Computed values

Ba6Y3Cu9O20 in Pmmm
functional: HSE06 hybrid DFT
calculated Eg: 0.00 eV